First-principles data

r2SCAN gives a Sn atom occupying an Al lattice site (next to 2 As and 2 P) in Al₂Ga₂PAs₃ in Amm2, No. 38 (1 in 8) (remark: doubtful) a substitutional energy of 2.11 eV. PET-OMat-S (machine-learned potential) gives SnGaFeZr₆ in P6̄, No. 174 an average volume per atom of 20.7 Å³/atom. PBEsol gives the (100) surface of Sn₄Au₄Cu₃In in C2/m, No. 12 (19.9 Å film) a density of electronic states g(E) within roughly 0.2 eV on either side of the Fermi level of 0.332 states/eV per atom. N12 gives In8P7As in Pmmm a density of electronic states g(E) within roughly 0.4 eV on either side of the Fermi level of 0.475 states/eV per atom. r2SCAN gives a neutral Co vacancy (site 7 of 13) in Co13Pd in Cm (42-atom cell, Pd-rich) a ΔEf of 1.79 eV. r²SCAN+rVV10 gives an atomically thin sheet of HfSeH₂ in R3̄m, No. 166 (3 layers) a conduction band minimum below the vacuum level of 4.78 eV. HSE06 gives the (100) surface of Fe₄YbGe₂ in P4₂/mnm, No. 136 (10.6 Å film) a calculated band gap Eg of 0.00 eV. PBEsol gives SnAg₅Mg₄ in P4/mmm, No. 123 an average volume per atom of 18.4 Å³/atom. r2SCAN predicts that the (010) surface of PdY₂Ge in Amm2, No. 38 (11.6 Å film) has a density of electronic states g(E) within roughly 0.2 eV on either side of the Fermi level of 0.649 states/eV per atom. r²SCAN+rVV10 gives a neutral Al-on-Cu antisite in CoCu2Al4 in R-3m (28-atom cell, from the pure elements) (remark: doubtful: it includes the strain energy of another functional's geometry) a ΔEf of 0.40 eV. HSE06 gives the (101̄0) surface of Ag₆La₂Ca in P6/mmm, No. 191 (7.1 Å film) (remark: doubtful: it includes the strain energy of another functional's geometry) a specific surface energy of 0.91 J/m^2. HISS gives the (100) surface of ZrCa₂O₄ in Pbam, No. 55 (8.5 Å film) a conduction band minimum below the vacuum level of 3.00 eV. r²SCAN+rVV10 gives a Ge atom occupying a S lattice site (site 1 of 2) in tantalum disulphide in R3̄m, No. 166 (6.25% Ge) a unit-cell parameter a of 3.368 Å, a unit-cell edge length c of 36.07 Å, a doped-site bond distance d_avg, averaged over the 3 nearest neighbours of 2.611 Å and a volumetric strain based on volume per atom of 0.082 %. MS-PBEl gives a S atom occupying a Te lattice site in Pd₅ScTe in P4/mmm, No. 123 (1 in 4) (remark: doubtful: it includes the strain energy of another functional's geometry) a substitutional energy of 0.83 eV. r2SCAN gives La4Pd4ZnSn3 in Pm an average distance d_avg from Zn to the 4 nearest atoms of 2.767 Å and an average distance d_avg from Sn to the 4 nearest atoms of 2.800 Å. SevenNet-l3i5 (machine-learned potential) predicts that a neutral Zr-on-Co antisite in Cu₃CoZr₄ in Pmm2, No. 25 (32-atom cell, from the pure elements) has a ΔEf of 1.51 eV.